TiSiGe [F222], (110) surface, slab thickness = 8.5 Å
functional: r²SCAN
remark: doubtful: it includes the strain energy of another functional's geometry
surface energy γ: 1.9 J/m^2

alpha-AuTi3 [Pm-3m], (111) surface, 7.0 Å film
functional: r²SCAN
surface energy γ: 2.0 J/m^2

Hf<sub>6</sub>C<sub>5</sub> [C2/m], (110) surface, slab thickness = 14.1 Å
functional: GGA-PBEsol
remark: doubtful: it includes the strain energy of another functional's geometry
surface energy γ: 3.0 J/m^2

BiInNi<sub>2</sub> [Pmn2<sub>1</sub>], (100) surface, slab thickness = 8.1 Å
functional: PW91
remark: doubtful: it includes the strain energy of another functional's geometry
surface energy γ: 0.9 J/m^2

SnGe<sub>2</sub>S<sub>3</sub> [P3m1], (11-20) surface, slab thickness = 5.8 Å
functional: GGA-PBEsol
surface energy γ: 0.4 J/m^2

In<sub>3</sub>P<sub>2</sub>As [P3m1], (11-20) surface, slab thickness = 8.4 Å
functional: r²SCAN
surface energy γ: 0.6 J/m^2

Bi<sub>2</sub>Th [P4/nmm], (100) surface, slab thickness = 4.5 Å
functional: GGA-PBEsol
surface energy γ: 0.8 J/m^2

ordered Zr<sub>0.5</sub>Ti<sub>0.5</sub>O<sub>2</sub> [Pmma], (100) surface, slab thickness = 7.8 Å
functional: GGA-PBE
remark: doubtful: it includes the strain energy of another functional's geometry
surface energy γ: 0.6 J/m^2